Calculations on tetragonal lead titanium oxide Pb$_{9}$TiO$_{11}$ (space group P4, #75) with r²SCAN and r²SCAN+rVV10 (remark: signs depend on the cell's orientation) yield a linear electrooptic coefficient r33 (ionic term) of -0.17 pm/V, a linear electrooptic coefficient r51 (ionic term) of 0.58 pm/V, a linear electrooptic coefficient r13 (ionic term) of -0.19 pm/V and a linear electrooptic coefficient r41 (ionic term) of -0.20 pm/V.

Calculations on GdNi2Sn2 (space group P4/nmm) with r²SCAN (remark: has imaginary modes) yield a frequency of the most unstable phonon mode of -33 cm^-1 and a max. phonon frequency of 255 cm^-1.